Calculated properties

DFT-PBE run on ZnWO4 in P2/c, (001) surface, 7.5 Å film finished: VBM depth below vacuum = 7.56 eV